[r2SCAN+rVV10] (110) orthorhombic indium monosulfide surface (space group No. 58) (remark: perhaps lowered by a distortion): specific surface energy = 0.66 J m⁻²
[r2SCAN] (001) PbSc2Te4 surface (space group No. 10): specific surface energy = 0.20 J m⁻²
[LDA] (331) NiInSb surface (space group No. 216), without spin polarization: specific surface energy = 0.86 J m⁻²
[r2SCAN] Sc8Se3S4 (space group C2/m), (010) surface: specific surface energy = 0.62 J m⁻²